First-principles data

According to PBE0-D3(BJ) on r2SCAN+rVV10 geometries, the reaction Si-OH + HF → Si-F + H2O of one molecule with one Si-OH bond in amorphous SiO2 containing one OH for every six silicon atoms (simulated as Si36O75H6) (at one 1.6 Å bond picked for a low product, with the attacked Si bonded to 4 O, and the leaving O to 1 H and 1 Si at an angle of 118° to the bond) (remark: the glass is a bond-switching model) has a calculated gap of the cell at Γ (before the molecule comes) of 8.08 eV, a calculated gap of the cell at Γ (with the molecule beside it, before it reacts) of 8.00 eV and a calculated gap of the cell at Γ (in the product) of 8.12 eV.

At the r2SCAN on HSE06 geometries level, a tin substitutional neighboring a carbon interstitial defect (Sn_Si–C_i) in Si-I (charge +1, spin 1/2, about Cs symmetry, nucleus: Si with 1 C at 1.78 Å and 3 Si at 2.31 to 2.65 Å, 1.78 Å from the atom with the most spin) (remark: sensitive to the k-mesh; rough, as it's sensitive to the k-mesh; the isotropic part lacks core polarization) shows an isotropic ²⁹Si hyperfine coupling a of 29.8 MHz and an axial ²⁹Si hyperfine coupling b (A∥ = a + 2b) of -0.98 MHz.

According to DFT (r2SCAN), zirconium incorporated on the hafnium sublattice neighboring an oxygen vacancy defect (Zr_Hf–Vac_O) in baddeleyite-type HfO2 (on the O site with 3 Hf neighbours at a mean 2.08 Å, net spin 1 μB at charge +1 and 0 μB at charge 0, in a metastable form at charge 0) (remark: this method missed its lab check) has a transition level above valence band (+1/0) of 3.36 eV and a transition level below conduction band (+1/0) of 1.23 eV.

According to PBE0-D3(BJ)//ωB97X-D3(BJ), the abstraction Ga(C2H5)3(g) + H(g) → Ga(C2H4)(C2H5)2(g) + H2(g) has a reaction enthalpy at 298 K of -56.0 kJ/mol.

At the ωB97M-V//ωB97X-D3(BJ) level, the gas-phase dissociative electron attachment e⁻ + Si(NEtMe)(OMe)3 → Si(OMe)3⁻ + NEtMe (remark: not checked against measurements) shows a thermochemical threshold energy at 0 K of 2.90 eV.

At the r2SCAN+rVV10//rev-vdW-DF2 level, SiCl adsorbed on Mo(110) (remark: the same calculation in rev-vdW-DF2 missed its lab check; some starts fell apart, so it may be short-lived) shows a formation energy (against SiH4(g), HCl(g) and H2(g)) of -2.59 eV.

According to scalar-relativistic r2SCAN, an isolated pair of neutral Sc and Pt atoms (lowest electronic state found, head-on collision, by centre-of-mass energy) (remark: not checked against measurements; lacks spin-orbit coupling, which matters here) has a distance of closest approach (at 1 eV) of 1.624 Å, a distance of closest approach (at 3 eV) of 1.576 Å, a distance of closest approach (at 10 eV) of 1.464 Å, a distance of closest approach (at 30 eV) of 1.298 Å and a distance of closest approach (at 100 eV) of 1.069 Å.

At the BEEF-vdW on rescaled rev-vdW-DF2 geometries level, the Al3Sc(111) slab with one H atom substituted at the Sc site 2.6 Å below its Al/Sc-terminated surface (H sits at the side of the vacancy, whose formation is included) (remark: the same calculation in rev-vdW-DF2 missed its lab check on pure metals; metastable, as the impurity lies lower away from the site) shows a substitution energy (H taken from gaseous ½ H2, Sc returned to solid Sc) of 2.67 eV and a segregation energy (from the like site 4.9 Å deep, negative if this site is favored) of -0.42 eV.

At the DFT (r2SCAN) level, an In atom (with a share of the trapped electrons; neighbours O at 2.10, 2.14, 2.19, 2.21 and 2.32 Å; nearest metal In at 3.00 Å; 2.23 Å from the defect) at an O vacancy (charge 0; the missing O was bonded to 3 In; nearest metals In at 1.8 Å, In at 2.2 Å, In at 2.3 Å, In at 2.8 Å and Ga at 3.8 Å) in amorphous In-Ga oxide (In:Ga = 3:1) (remark: such values missed their lab check, which had only other elements; a learned potential made the glass) shows a quadrupole coupling C_Q of ¹¹⁵In of -164 MHz and a field-gradient asymmetry η of 0.42.

According to DFT (r2SCAN), the O-site F dopant in amorphous InGaZnO (In/Ga/Zn = 1/1/4) (at an O site originally bonded to Zn at 1.91 Å, Zn at 1.95 Å, Zn at 1.96 Å, In at 2.18 Å, Fermi level at the conduction band minimum, against ½F2 and ½O2) (remark: a learned potential made the glass; not checked against measurements; one site in one model) has a formation energy (charge +1) of -1.22 eV.

According to a collision-limit estimate on CCSD(T)//PBE0-D3(BJ), the gas-phase reaction WOCl4(OMe2) → WOCl4 + Me2O (remark: not checked against measurements) has a log10 of an upper bound on the high-pressure rate constant in s⁻¹ (200 °C) of 10.0, a log10 of an upper bound on the high-pressure rate constant in s⁻¹ (300 °C) of 11.3 and a log10 of an upper bound on the high-pressure rate constant in s⁻¹ (400 °C) of 12.3.

At the r2SCAN on HSE06 geometries level, an aluminum vacancy defect (Vac_Al) in theta-Al2O3 (charge +1, spin 1, on the Al site with 4 O at a mean 1.77 Å, about C1 symmetry, nucleus: Al with 5 O at 1.79 to 1.95 Å, part of the defect, 3.49 Å from the atom with the most spin) (remark: the state is in doubt) shows a quadrupole coupling eQVzz/h of ²⁷Al of -8.52 MHz and a net spin on the atom (in its Voronoi cell) of -0.002 electrons.